In experiments on TaS2 (trigonal), the density is 7.1 g/cm³ (powder, pyknometric). vdW-DF3-opt2 gives 3R-TaS2 (space group R3m) a D_calc of 7.07 g cm⁻³, an energy relative to competing phases of -3 meV per atom and an electronic DOS g(EF) of 0.79 per eV per atom.

r²SCAN predicts that MoPrN₂ (space group Pnma) has a formation enthalpy of -1.1 eV/atom.

derived from HSE06, and from the study of doping limits (r²SCAN+rVV10, against HSE06's band edges) predicts that BaYCuTe3 (space group Cmcm) has an energy span from the hole-doping limit to the electron-doping limit of 1.19 eV.

HSE06 predicts that Ba24FeZr5O36 (space group P1) has a calculated energy band gap of 2.6 eV.